Computed values

* SnCF$_8$ (Pc, monoclinic): r2SCAN+rVV10 net moment 0.00 μB/atom
* MoFeSi (Cmcm): r2SCAN shear modulus 137 GPa, Young's modulus 345 GPa
* InNiC (P3m1, trigonal): r2SCAN density 6.97 g/cm³, energy above competing phases 82 meV/atom, cohesive energy 4.95 eV/atom, states at Fermi level 0.29 per eV per atom
* CoYGe (P4/nmm, tetragonal): r2SCAN energy of formation -0.65 eV/atom
* Nb$_5$Cr$_2$O$_4$ (I4/mmm, tetragonal), double counting: following, bands: r2scan, kelvin: 600: r2SCAN+DMFT at 600 K magnetic ions' share of the states at the poorer edge of the gap by DMFT, taken as 0 if there is no gap or a wide band sets it 0.00 %
* CoFeTi$_2$Si (Cm, monoclinic): r2SCAN volume 13.0 Å³/atom
* TiAg$_5$S$_4$ (P4/mmm, tetragonal): r2SCAN+rVV10 volume 20.2 Å³/atom
* Co5Al6 (Immm): r2SCAN volume 12.2 Å³/atom